We ran r²SCAN on Hf2LaKO6 in Amm2 (remark: doubtful) and found that its average electron effective mass is 0.72 mₑ. When Pb2Na2Cl3I3 in P-4m2 (external pressure of 1 GPa) is calculated with GGA-PBE, the average electron effective mass is 0.42 mₑ. We ran r2SCAN+rVV10 on TaInLaKO6 in P4mm (remark: doubtful) and found that its average electron effective mass is 0.46 mₑ. We ran GGA-PBEsol on AlSc3O6 in R3 (remark: doubtful) and found that its average electron effective mass is 2.54 mₑ. We ran PBE+D3(BJ) on Mo2Se3Te in Pmm2 (remark: doubtful) and found that its average electron effective mass is 0.77 mₑ. We ran r2SCAN+rVV10+SOC on Ga2AlN3 in Imm2 and found that its average electron effective mass is 0.23 mₑ. When Ba2ZrTiO6 in P4/mmm is calculated with GGA-PBE (remark: doubtful), the average electron effective mass is 0.72 mₑ. When Bi2TeO6 in Cmce is calculated with GGA-PBEsol, the average electron effective mass is 0.45 mₑ. When Hf2Zr2SrBa3O12 in I4mm is calculated with r²SCAN, the average electron effective mass is 0.52 mₑ. When ordered Ga0.5Al0.5N in P3m1 (+4.5% (0001) biaxial strain) is calculated with GGA-PBEsol, the average electron effective mass is 0.21 mₑ. When BaRbI3 in Pnma is calculated with GGA-PBEsol, the average electron effective mass is 1.00 mₑ. We ran rev-vdW-DF2 on WMoO6 in Pmc21 (+0.5% biaxial strain in the (001) plane) and found that its average electron effective mass is 0.86 mₑ. We ran GGA-PBEsol on ordered CdSe0.25Te0.75 in P3m1 (-1% (0001) biaxial strain) (remark: doubtful: the gap is so narrow that the bands may be inverted) and found that its average electron effective mass is 0.05 mₑ. When chalcopyrite ZnGeP2 in I-42d ((001) plane strained biaxially by -3%, remaining dimensions unchanged) is calculated with GGA-PBE, the average electron effective mass is 0.34 mₑ. When a sheet of Mo2S3Se (+0.5% biaxial strain in its plane) is calculated with GFN1-xTB (tight binding), the average electron effective mass is 0.54 mₑ. We ran vdW-DF-cx on orthorhombic MgGeN2 (+1% (001) biaxial strain) and found that its average electron effective mass is 0.24 mₑ.